Computed values

Ge5S2Te3 (Cm) | PBEsol | polycrystalline transverse sound velocity: 2.293 km/s | Debye temperature (elastic): 263.9 K
monoclinic Al2AgLiTeSe3 (#8) | PBEsol | polycrystalline transverse sound velocity: 1.944 km/s | Debye temperature (elastic): 223.2 K